Calculations on nitric acid monohydrate (R3c, rhombohedral) with the Bethe-Salpeter equation for an X-ray absorption spectrum (on r2SCAN's bands) yield a BSE absorption cross-section at the first N K-edge peak of 7.31 Mb.

With the Bethe-Salpeter equation for an X-ray absorption spectrum (on r2SCAN's bands), we obtain for (NF3)(CF4) (P2_1/m, monoclinic) a BSE absorption cross-section at the first N K-edge peak of 25.17 Mb.